DFT results

| crystal | case | theory | remark | log₁₀ of the net reaction rate per surface site (s⁻¹) at 150 °C, side reactions ignored | log₁₀ of the net reaction rate per surface site (s⁻¹) at 250 °C, side reactions ignored | log₁₀ of the net reaction rate per surface site (s⁻¹) at 350 °C, side reactions ignored | log₁₀ of the net reaction rate per surface site (s⁻¹) at 450 °C, side reactions ignored |
|---|---|---|---|---|---|---|---|
| amorphous HfO2 slab terminated by 6.7 F per nm² | reaction Hf(NMe2)4 → Hf(NMe2)3* + NMe2* (Hf(NMe2)4 = tetrakis(dimethylamido)hafnium), A = 1.19 nm², P = 10 Pa | transition-state theory on optB88-vdW//r2SCAN+rVV10 | r2SCAN+rVV10 missed its lab check on sticking probabilities; a lower path may exist; one patch of a glass that a learned potential made; the product can fall back, so it assumes a further step that takes 1 s; the saddle may be that of another motion; the slab has a lower form | 1.1 | 2.9 | 2.8 | 1.4 |